First-principles data

a-InGaZnO₄ model prepared by cooling at 270 K/ps, O atom (bonded to 1 In and 2 Ga; to 2 In and 2 Ga without the defect; 3.88 Å from the defect) at an O vacancy holding one H (charge -1; as H on metal; the missing O was bonded to 1 In, 1 Ga and 2 Zn; nearest metals Ga at 1.9 Å, Zn at 2.4 Å, Zn at 2.5 Å, In at 2.9 Å and Ga at 3.4 Å); LAK on r2SCAN geometries (remark: such values missed their lab check; a learned potential made the glass; it may ionize in a larger cell; metals trap two of the electrons, and in HSE06 such forms are almost never as stable as charge +1); ¹⁷O NMR quadrupolar coupling parameter C_Q 4.32 MHz